gaseous SnMe3(CH2tBu), name: trimethyl(neopentyl)tin
functional: binary-encounter-Bethe (BEB) theory on Hartree-Fock orbitals with an ωB97M-V threshold
remark: this method missed its lab check
peak total electron-impact ionization cross section: 26.0 Å²

gaseous SiMe2I2, name: diiododimethylsilane
functional: binary-encounter-Bethe (BEB) theory on G0W0 levels//ωB97X-D3(BJ)
remark: this method missed its lab check
peak total electron-impact ionization cross section: 20.7 Å²

gaseous Ga(OEt)2, name: diethoxogallium
functional: binary-encounter-Bethe (BEB) theory on Hartree-Fock orbitals with an ωB97M-V threshold
remark: this method missed its lab check
peak total electron-impact ionization cross section: 16.3 Å²

gaseous C2F5CN, name: pentafluoropropionitrile
functional: binary-encounter-Bethe (BEB) theory on G0W0 levels//ωB97X-D3(BJ)
remark: this method missed its lab check
peak total electron-impact ionization cross section: 11.2 Å²

gaseous Sn(dmamp)2, name: bis(1-dimethylamino-2-methyl-2-propoxo)tin
functional: binary-encounter-Bethe (BEB) theory on G0W0 levels//ωB97X-D3(BJ)
remark: this method missed its lab check
peak total electron-impact ionization cross section: 49.0 Å²

gaseous GaCl3(NCMe), name: (acetonitrile)trichlorogallium
functional: binary-encounter-Bethe (BEB) theory on Hartree-Fock orbitals with an ωB97M-V threshold
remark: this method missed its lab check
peak total electron-impact ionization cross section: 17.6 Å²

gaseous P(OMe)3, name: trimethoxyphosphine
functional: binary-encounter-Bethe (BEB) theory on G0W0 levels//ωB97X-D3(BJ)
remark: this method missed its lab check
peak total electron-impact ionization cross section: 17.4 Å²

gaseous PdCl2(cod), name: dichloro(1,5-cyclooctadiene)palladium
functional: binary-encounter-Bethe (BEB) theory on Hartree-Fock orbitals with an ωB97M-V threshold
remark: not checked against measurements
peak total electron-impact ionization cross section: 29.1 Å²
electron energy at the peak of the ionization cross section: 76 eV

gaseous SbH2(OEt), name: ethoxodihydridoantimony
functional: binary-encounter-Bethe (BEB) theory on G0W0 levels//ωB97X-D3(BJ)
remark: this method missed its lab check
peak total electron-impact ionization cross section: 13.1 Å²

gaseous Ca(OH)2, name: dihydroxocalcium
functional: binary-encounter-Bethe (BEB) theory on Hartree-Fock orbitals with an ωB97M-V threshold
remark: this method missed its lab check
peak total electron-impact ionization cross section: 7.29 Å²

gaseous PHF, name: fluorohydridophosphorus
functional: binary-encounter-Bethe (BEB) theory on G0W0 levels//ωB97X-D3(BJ)
remark: this method missed its lab check
peak total electron-impact ionization cross section: 4.85 Å²

gaseous ZnEt(OiPr), name: ethyl(isopropoxo)zinc
functional: binary-encounter-Bethe (BEB) theory on Hartree-Fock orbitals with an ωB97M-V threshold
remark: this method missed its lab check
peak total electron-impact ionization cross section: 17.6 Å²